| crystal | symmetry | case | theory | remark | result |
|---|---|---|---|---|---|
| HfMoN2 | #156 | on the lattice of TiMoN2 | PBE | - | N(E) within ~0.2 eV of EF 0.364 states/eV per atom; avg. Fermi velocity vF 2.432 10⁵ m/s |
| AuNiSb2 | #164 | - | PBEsol | - | N(E) within ~0.2 eV of EF 0.441 states/eV per atom; avg. Fermi velocity vF 6.715 10⁵ m/s |
| BaSi | #63 | - | PBE | - | N(E) within ~0.2 eV of EF 0.349 states/eV per atom; avg. Fermi velocity vF 3.384 10⁵ m/s |
| VSn2S6 | - | isolated sheet, -1% biaxial strain in its plane | LDA | - | N(E) within ~0.2 eV of EF 0.450 states/eV per atom; spin polarization near the Fermi level 74.58 %; max. atomic spin moment ms 0.860 Bohr magnetons |
| orthorhombic PdSi | - | - | PBE | - | N(E) within ~0.2 eV of EF 0.273 states/eV per atom |
| NiAuSn8 | #21 | +3% biaxial strain in the (001) plane | PBE | - | N(E) within ~0.2 eV of EF 0.473 states/eV per atom; average in-plane stress (σxx + σyy)/2 (tensile > 0) 2.004 GPa |
| TiMoN | #160 | - | PBEsol | - | N(E) within ~0.2 eV of EF 0.567 states/eV per atom; avg. Fermi velocity vF 3.664 10⁵ m/s |
| ordered InP0.75As0.25 | #166 | -2.4% biaxial strain in the (10-10) plane | r2SCAN | - | N(E) within ~0.2 eV of EF 0.438 states/eV per atom |
| K5NI2 | #123 | - | PBEsol | doubtful | N(E) within ~0.2 eV of EF 0.144 states/eV per atom |
| Sn3Ge | P-4m2 | -2.4% biaxial strain in the (001) plane, other dimensions held | PW91 | - | N(E) within ~0.2 eV of EF 0.076 states/eV per atom; energy difference ΔE with respect to the unstrained lattice 11.74 meV/atom; average in-plane stress (σxx + σyy)/2 (tensile > 0) -2.480 GPa |
| GaGe2SbTe5 | P3m1 | - | LDA | - | N(E) within ~0.2 eV of EF 0.297 states/eV per atom |
| TiWCN | #160 | - | RPBE | - | N(E) within ~0.2 eV of EF 0.342 states/eV per atom; avg. Fermi velocity vF 6.040 10⁵ m/s |